DFT results

* NaLiZnS2 in #156, under biaxial strain of -0.75% in the (0001) plane: r²SCAN hole effective mass mh* harmonically averaged over directions 0.790 m_0, strain energy 0.779 meV per atom, ⟨σ∥⟩ (tension positive) -0.923 GPa
* stannite CuMn2InSe4, +0.5% uniaxial deformation along [110]: r²SCAN hole effective mass mh* harmonically averaged over directions 0.740 m_0, highest spin moment of any atom 4.356 μ_B, strain energy 0.101 meV per atom, uniaxial tensile stress (negative in compression) 0.266 GPa